| compound | system | theory | average of the Ge–O(alcohol) bond lengths [Å] | average bond distance between Ge and the carboxyl O of the ligand [Å] | ⟨r(Ge–OOH)⟩ [Å] | count of donated hydrogen bonds to outer-sphere water | number of hydrogen bonds accepted from outer-sphere water molecules |
|---|---|---|---|---|---|---|---|
| [Ge(C3H4O3)(OH)3]⁻ in aqueous solution | trigonal bipyramidal, singlet, ligand bound by 1 alcohol O and 1 carboxyl O; ligand, in any protonation state: L-lactate | B3LYP-D4/C-PCM with 12 explicit outer waters | 1.823 | 2.027 | 1.818 | 3 | 7 |